{"compound": "amorphous Ga-Zn oxide (Ga:Zn = 2:1)", "system": "O atom (bonded to 1 Ga and 2 Zn; 3.44 Å from the defect) at an O vacancy (charge 0; the missing O was bonded to 2 Ga and 1 Zn; nearest metals Ga at 1.6 Å, Zn at 1.8 Å, Ga at 2.3 Å, Ga at 2.5 Å and Zn at 3.4 Å)", "method": "DFT (r2SCAN)", "remark": "not checked against measurements; a learned potential made the glass; with the core hole its sign may differ", "initial-state O 1s binding-energy shift (relative to its element's mean in the defect-free film) [eV]": -0.65, "initial-state O 1s binding-energy shift (relative to the same atom without the defect) [eV]": -0.02}
{"compound": "bare Al(111)", "system": "ordered monolayer of the sulfonic acid C6H6O3S (R-SO3H → RSO3* + ½ H2, R = phenyl), 3.63 molecules per nm², 1 per cell", "method": "rev-vdW-DF2", "remark": "not checked against measurements", "work function of the uncoated surface [eV]": 4.25}
{"compound": "amorphous ternary oxide containing indium and gallium in a mole ratio of 2 to 1", "system": "Ga atom (bonded to 5 O at 1.84 to 2.03 Å), melt-quench model no. 3, without defects", "method": "r2SCAN with semicore states", "remark": "such values missed their lab check; a learned potential made the glass", "quadrupole coupling C_Q of ⁷¹Ga [MHz]": -17.9}
{"compound": "Si(100)-(2×1), with one Cl on each dimer atom", "system": "surface Si atom (bonded to Cl and 2 Si, and to B of the adsorbate; 1.8 Å below the adsorbate-free surface's top heavy atom) beside reacted BH3 (inserted into a surface Si-Si bond), coverage 0.85 per nm²", "method": "PBEsol ΔSCF on r2SCAN+rVV10 geometries", "remark": "its lab check passed, but had no case like this; other products may be lower", "core-level Si 2p3/2 binding energy (from the vacuum level of the adsorbate-free surface, calibrated to one measured line) [eV]": 106.64, "core-level Si 2p3/2 binding-energy shift (relative to the substrate's own line) [eV]": 1.63}